First-principles data

AlNb3C [No. 63], neutral Al-on-Nb antisite (Al_Nb) (15-fold site), 30-atom host supercell / TM / N(E) within ~0.4 eV of EF: 0.472 states/eV per atom
CaAg2TeSe4 [Imma], neutral Ag vacancy (site 2 of 2), 32-atom cell / HSE03 / N(E) within ~0.4 eV of EF: 0.394 states/eV per atom
BiMoTi2 [No. 123], substitutional Ta on the Ti site (Ta_Ti), on 1 of 16 sublattice sites / r2SCAN meta-GGA / N(E) within ~0.4 eV of EF: 0.662 states/eV per atom
InZnCaBa [No. 216], neutral vacancy on the Zn sublattice (V_Zn), 32-atom host supercell / SOGGA / N(E) within ~0.4 eV of EF: 0.771 states/eV per atom
L12 TiIr3 [Pm-3m] / HSE06 hybrid DFT / N(E) within ~0.4 eV of EF: 0.489 states/eV per atom
SnAu4Ca3 [No. 166], substitutional Pb on the Sn site (Pb_Sn), on 1 of 4 sublattice sites / DFT (PBEsol) / N(E) within ~0.4 eV of EF: 0.401 states/eV per atom
Rh2CaBaGe2 [No. 99], neutral Ge-on-Rh antisite (Ge_Rh), 24-atom host supercell / HSE06 hybrid DFT / N(E) within ~0.4 eV of EF: 0.454 states/eV per atom
Cu12Ca [No. 12], neutral vacancy on the Cu sublattice (V_Cu) (site 2 of 3), 26-atom host supercell / HSE06 hybrid DFT / N(E) within ~0.4 eV of EF: 0.233 states/eV per atom
ZrHf3Mg3 [No. 176] / r2SCAN meta-GGA / N(E) within ~0.4 eV of EF: 0.807 states/eV per atom
Ta2Se [No. 129] / rev-vdW-DF2 / N(E) within ~0.4 eV of EF: 0.597 states/eV per atom
Ga6CoCa [No. 123], neutral vacancy on the Ga sublattice (V_Ga) (9-fold site), 32-atom host supercell / DFT (PBEsol) / N(E) within ~0.4 eV of EF: 0.484 states/eV per atom
HfTe [P-6m2], neutral Hf-on-Te antisite, 36-atom cell / DFT (PBEsol) / N(E) within ~0.4 eV of EF: 0.393 states/eV per atom
Rh3Y2Si [No. 166], neutral Y-on-Rh antisite (Y_Rh), 24-atom host supercell / r2SCAN+rVV10 / N(E) within ~0.4 eV of EF: 0.503 states/eV per atom
Sn2Si3Ge2C [No. 6] / DFT (PBEsol) / N(E) within ~0.4 eV of EF: 0.175 states/eV per atom / energy of mixing ΔE_mix (reference states: Sn2Ge5C and Sn2Si5C, both in space group Pm): -19.46 meV atom⁻¹
NbZr5Hf2N8 [No. 10], neutral vacancy on the N sublattice (V_N) (next to 2 Hf and 4 Zr), 32-atom host supercell / r2SCAN+D3(BJ) / N(E) within ~0.4 eV of EF: 0.325 states/eV per atom
Ga3Zn3Zr2 [No. 47] / SG4 / N(E) within ~0.4 eV of EF: 0.264 states/eV per atom
TiNi5Si [P4/mmm] / vdW-DF-cx / N(E) within ~0.4 eV of EF: 0.405 states/eV per atom
blue gold (In2Au), substitutional Be on the In site (Be_In), on 1 of 16 sublattice sites / PBEsol+U+SOC (remark: doubtful) / N(E) within ~0.4 eV of EF: 0.303 states/eV per atom
V9Ta4 [No. 166], substitutional Mn on the vanadium site (Mn_V) (6-fold site), on 1 of 36 sublattice sites / r2SCAN meta-GGA / N(E) within ~0.4 eV of EF: 1.058 states/eV per atom
TaCs2Br6 [No. 225], neutral vacancy on the Ta sublattice (V_Ta), 36-atom host supercell / r2SCAN meta-GGA / N(E) within ~0.4 eV of EF: 0.572 states/eV per atom
CaZn4Ge3 [P4/mmm], neutral O interstitial, 32-atom cell / DFT-LDA (remark: doubtful) / N(E) within ~0.4 eV of EF: 0.203 states/eV per atom
PtLaGe2 [No. 11], substitutional Sn on the Ge site (Sn_Ge) (3-fold site), on 1 of 16 sublattice sites / DFT (PBEsol) / N(E) within ~0.4 eV of EF: 0.393 states/eV per atom
LaOs2Cu2C [P4/mmm] / HSEsol+SOC / N(E) within ~0.4 eV of EF: 0.479 states/eV per atom
hexagonal Sb2Te [No. 164] / HSE06 hybrid DFT / N(E) within ~0.4 eV of EF: 0.124 states/eV per atom